DFT results

Task: estimate the r2SCAN+rVV10 result for Si-K-O glass (cation ratio Si:K = 77:23) (remark: a learned potential made the glass).
Answer: electronic dielectric constant 2.15 and ε_static 5.25

Q: What does r2SCAN+rVV10 give for Si0.661N0.339:H glass (38 at.% H, 2.170 g/cm3) (remark: a learned potential made the glass)?
A: The electronic dielectric constant is 6.13 and the ε_static is 9.09.

Task: estimate the r2SCAN+rVV10 result for amorphous As32Ge18S50 (remark: a learned potential made the glass).
Answer: electronic dielectric constant 6.26 and ε_static 8.56

Task: estimate the r2SCAN+rVV10 result for amorphous Si21Se79 (remark: a learned potential made the glass).
Answer: electronic dielectric constant 5.41 and ε_static 6.82

Task: estimate the r2SCAN+rVV10 result for Se-Ge-S glass (32 at.% Ge and 5 at.% S, balance Se) (remark: a learned potential made the glass).
Answer: electronic dielectric constant 6.05 and ε_static 8.14

Q: What does r2SCAN+rVV10 give for yttrium hafnium aluminum oxide glass (Y0.39Hf0.31Al0.3O1.655) (remark: a learned potential made the glass)?
A: The electronic dielectric constant is 3.77 and the ε_static is 17.1.

Q: What does r2SCAN+rVV10 give for SiN glass (3.029 g/cm3) (remark: a learned potential made the glass)?
A: The electronic dielectric constant is 6.17 and the ε_static is 11.4.

Task: estimate the r2SCAN+rVV10 result for zirconium zinc oxide glass (Zr0.63Zn0.37O1.63) (remark: a learned potential made the glass).
Answer: electronic dielectric constant 4.56 and ε_static 21.5

Task: estimate the r2SCAN+rVV10 result for aluminum potassium calcium silicon oxide glass (Al0.38K0.25Ca0.21Si0.16O1.225) (remark: a learned potential made the glass).
Answer: electronic dielectric constant 2.53 and ε_static 8.34

Q: What does r2SCAN+rVV10 give for Se-As-Ge glass (15 at.% As and 7 at.% Ge, balance Se) (remark: a learned potential made the glass)?
A: The electronic dielectric constant is 7.36 and the ε_static is 9.39.

Q: What does r2SCAN+rVV10 give for Si25.7Mg8.6B3O59.7N3.1 glass (remark: a learned potential made the glass)?
A: The electronic dielectric constant is 2.37 and the ε_static is 5.47.

Task: estimate the r2SCAN+rVV10 result for (Al0.62La0.38)2O3 glass (remark: a learned potential made the glass).
Answer: electronic dielectric constant 3.36 and ε_static 14.7